DFT results

compound  symmetry  case  functional  remark  vacuum work function [eV]
Ti2Nb2C3N  R-3m  (11-20) surface, 6.2 Å film  HSE06  -  3.83
germanium phosphide  P-3m1  2D sheet, N = 4 layers  HSE06+D3(BJ)  doubtful  4.47
HfN5NbZr3(0 1 0)  Imm2  9.0 Å thick film  LDA  -  2.78
La3In2Ga2  C2/m  (010) surface, 10.4 Å film  r2SCAN  -  3.03
Al5Pd2Zr  -  (100)-oriented slab, thickness t ≈ 10 Å (ordered-cell indices), Cd substitution at the outermost Al sites  HSE06  -  4.29
manganese mononitride(1 1 0)  I4/m  10.5 Å thick film  HSE06  -  5.68
AgAs2Sc  -  (101)-oriented slab, thickness t ≈ 11 Å (ordered-cell indices), Li substitution at the outermost Ag sites  PBEsol  -  3.17
Sb2SrZn(1 0 0)  I4/mmm  10.9 Å thick film  PBEsol  -  3.90
AlMnTe4  P2/m  2D sheet, layer number N = 1  rev-vdW-DF2  -  5.29
SnTaTi  -  (001)-oriented slab, thickness ~7 Å, Al replacing the outermost Sn atoms  HSE06  -  4.69
Au2Ga4Sc3(0 0 1)  C2/m  21.9 Å thick film  HSE06  -  4.12
Ga2S2Te  -  As-for-Te substitution (As_Te) in a sheet, site fraction 1/12  r2SCAN  doubtful  5.36
ScZrAl  I4mm  (100) surface, 11.0 Å film  HSE06  -  3.46
In3Se  R-3m  (11-20) surface, 9.8 Å film  r2SCAN  -  3.97
ScIrGa2  P21/m  (001) surface, 9.6 Å film  HSE06  -  3.38
TiNb3C3  R3m  (11-20) surface, 4.6 Å film  r2SCAN  -  3.58